DFT results

Calculations on the CuInO2(01-12)/CdBr2(0001) [4H polytype] heterojunction with r2SCAN+rVV10 with HSE06 band edges yield an E_v(CuInO2) - E_v(CdBr2) of 2.63 eV and an E_c(CuInO2) - E_c(CdBr2) of 0.429 eV.

With r2SCAN+rVV10 with HSE06 band edges, we obtain for P42/mnm MgF2(110) on P63mc AlN(10-10) an E_v(MgF2) - E_v(AlN) of -4.07 eV and an E_c(MgF2) - E_c(AlN) of -0.0801 eV.

Calculations on Fm-3m PbSe(100) on F-43m BAs(110), fit 2 with r2SCAN+rVV10 with HSE06 band edges yield an E_v(PbSe) - E_v(BAs) of 0.114 eV and an E_c(PbSe) - E_c(BAs) of -1.33 eV.

Calculations on the LiF(100)/AgLaOS(102) heterojunction with r2SCAN+rVV10 with HSE06 band edges yield an E_v(LiF) - E_v(AgLaOS) of -4.61 eV and an E_c(LiF) - E_c(AgLaOS) of 4.85 eV.

Calculations on the FeP2(010)/ZnO(10-10) heterojunction with r2SCAN+rVV10 with HSE06 band edges yield an E_v(FeP2) - E_v(ZnO) of 1.35 eV and an E_c(FeP2) - E_c(ZnO) of 0.442 eV.

Calculations on the hexagonal BN(0001)/PbSe(100) heterojunction, coincidence cell 4 with r2SCAN+rVV10 with HSE06 band edges yield an E_v(BN) - E_v(PbSe) of -2.67 eV and an E_c(BN) - E_c(PbSe) of 2.53 eV.

With r2SCAN+rVV10 with HSE06 band edges, we obtain for F-43m BN(110) on P42/nmc HfO2(101), fit 3 an E_v(BN) - E_v(HfO2) of 1.02 eV and an E_c(BN) - E_c(HfO2) of 0.508 eV.

With r2SCAN+rVV10 with HSE06 band edges, we obtain for the Li3N(10-10)/Si(110) heterojunction an E_v(Li3N) - E_v(Si) of -0.137 eV and an E_c(Li3N) - E_c(Si) of 0.754 eV.

With r2SCAN+rVV10 with HSE06 band edges, we obtain for the cubic GeTe(100)/Ba2ZnAs2(010) heterojunction an E_v(GeTe) - E_v(Ba2ZnAs2) of 0.467 eV and an E_c(GeTe) - E_c(Ba2ZnAs2) of -0.368 eV.

With r2SCAN+rVV10 with HSE06 band edges, we obtain for the Sr3P4(110)/AlInP2(100) [zincblende (110)] heterojunction, coincidence cell 2 an E_v(Sr3P4) - E_v(AlInP2) of 0.632 eV and an E_c(Sr3P4) - E_c(AlInP2) of -0.0542 eV.

Experiment gives the interface of GaSb with InAs a valence band offset of 0.51 eV (GaSb's edge is the higher, broken-gap lineup; from measured gap break plus InAs gap) and a conduction band offset of 0.88 eV (in size). With r2SCAN+rVV10 with HSE06 band edges, we obtain for the InAs(110)/GaSb(110) heterojunction an E_v(InAs) - E_v(GaSb) of -0.572 eV and an E_c(InAs) - E_c(GaSb) of -0.896 eV.

With r2SCAN+rVV10 with HSE06 band edges, we obtain for the RbTbSe2(10-14)/CdSnAs2(110) heterojunction (remark: 4f levels left out) an E_v(RbTbSe2) - E_v(CdSnAs2) of -0.705 eV and an E_c(RbTbSe2) - E_c(CdSnAs2) of 1.64 eV.